DFT results

Task: estimate the MACE-MPA-0 (machine-learned potential) result for AlCu<sub>4</sub>Ti<sub>5</sub> (P4/mmm) (remark: without LO-TO splitting).
Answer: highest phonon wavenumber at q = 0 (without LO–TO splitting) 305 cm⁻¹

Task: estimate the SOGGA result for ordered Zn<sub>0.2</sub>Cd<sub>0.2</sub>Hg<sub>0.6</sub>S<sub>0.4</sub>Te<sub>0.6</sub> (Pm) ((001) biaxial strain, ε = -1%).
Answer: strain energy E<sub>s</sub> 1.606 meV per atom and mean in-plane stress (negative in compression) -0.836 GPa